DFT results

According to r²SCAN+U, Cu3 O12 V4 (space group No. 204) has a states at the Fermi level per eV per atom of its element (Cu 3d) of 0.22, a states at the Fermi level per eV per atom of its element (V 3d) of 0.68 and a states at the Fermi level per eV per atom of its element (O 2p) of 0.046.